Q: What does HSE06 ΔSCF on r2SCAN+rVV10 geometries give for an Al atom (in C2H6Al; bonded to 2 C, and to 2 F of the surface) of reacted AlMe3 (split into C2H6Al (on F) and CH3 (on Al)) on amorphous Al2O3 with 7.2 F per nm² (coverage 0.90 per nm²) (remark: its lab check passed, but had no case like this; one small patch, and a learned potential made the glass; the surface is metastable, as it has a lower form; other products may be lower)?
A: The Al 2p3/2 relative binding energy (substrate line set to zero) is -0.33 eV.

Q: What does PBEsol ΔSCF on r2SCAN+rVV10 geometries give for a surface Al atom (bonded to 6 Ru and 4 Al, and to I and Hf of the adsorbate; 0.1 Å below the adsorbate-free surface's top heavy atom; one of 2 alike) beside intact adsorbed HfI4 on bare RuAl(110) (coverage 1.00 per nm²) (remark: its lab check passed, but had no case like this; partly dissociated, with a bond stretched by over 18%)?
A: The Al 2p3/2 relative binding energy (substrate line set to zero) is 0.42 eV.

Task: estimate the PBEsol ΔSCF on r2SCAN+rVV10 geometries result for a surface Al atom (bonded to 3 N, and to C of the adsorbate; 0.1 Å below the adsorbate-free surface's top heavy atom) beside intact adsorbed CO on pristine AlN (10-10) facet (coverage = 1.08/nm2) (remark: its lab check passed, but had no case like this).
Answer: Al 2p3/2 relative binding energy (substrate line set to zero) 0.54 eV

Task: estimate the PBEsol ΔSCF on r2SCAN+rVV10 geometries result for an Al atom (bonded to 3 N, and to Ni of the surface) of intact adsorbed Al(NMe2)3 on pristine NiAl (110) facet (coverage = 1.08/nm2) (remark: not checked against measurements).
Answer: core-level Al 2p3/2 binding-energy shift (relative to Al bonded to 3 N in gaseous Al(NMe2)3, after adding the adsorbate-free surface's work function) -0.89 eV

Task: estimate the PBEsol ΔSCF on r2SCAN+rVV10 geometries result for an Al atom (bonded to Cl, and to O of the surface) of intact adsorbed AlCl on α-cristobalite SiO2(101) slab with single (Q3) silanols at a coverage of 4.9 nm⁻² (coverage = 0.61/nm2) (remark: not checked against measurements; at best metastable, as a reacted form is lower).
Answer: core-level Al 2p3/2 binding-energy shift (relative to Al bonded to Cl in gaseous aluminium monochloride) -1.98 eV